La2SnO2Se3 (Pnma) by DFT (r2SCAN) -> ΔE_f -2.3 eV/atom
Pd₁₂SnBi₃ (P4/mmm, #123) by DFT (r2SCAN) -> interband contribution to ε_2 at 3 eV 11, interband contribution to ε_2 at 5 eV 7.2
GdCoOsSi₂ (I4̄m2, #119) by hybrid DFT (HSE06) -> calculated energy band gap 0.0 eV
MgNi4Au (F-43m) by DFT (r2SCAN) -> real part ε_1 of the complex permittivity for 633 nm light -7.8, ε_2 at 633 nm 19
YCuAg (C2/m, #12) by DFT (r2SCAN) -> EFG tensor eigenvalue V_zz for Ag -4.78 ×10²¹ V/m², η_Q(Ag) 0.38
Sr2Pt2Si (C2/c) by DFT (r2SCAN) -> C46 6.3 GPa
Tb(NO₃)₃ (P2₁/c, #14) by r²SCAN+rVV10 -> C44 8.1 GPa, C55 11.3 GPa, C66 15.8 GPa, C15 -4.4 GPa, C25 -3.8 GPa, C35 -6.0 GPa
CuAu₆Zn₈ (R3̄, #148) by DFT (r2SCAN) -> Cu 3d partial density of states at the Fermi level per eV per Cu atom 0.12, Au 5d partial density of states at the Fermi level per eV per Au atom 0.053, Zn 3d partial density of states at the Fermi level per eV per Zn atom 0.006